an extra H atom in amorphous Ta50Si20N30, in one cell, at the most stable site, with nearby atoms Ta 1.88, Ta 1.91, Ta 1.95 Å away by DFT-r2SCAN (remark: a learned potential made the glass) -> Bader atomic charge q(H) -0.60 e, approximate partial molar volume of hydrogen (per atom) 1.6 Å³, maximum host-atom displacement (Ta atom) 0.07 Å
transition state of hydrogen in-diffusion at the (110) surface of tungsten, 10.5 H nm⁻² adsorbed layer with 6 atoms per cell, most weakly bound atom, between its lowest-energy site at depth 0 to 2.15 Å and that at depth 2.15 to 4.3 Å, other atoms of the layer left on the surface by rev-vdW-DF2 -> Bader net atomic charge Q(H) -0.48 e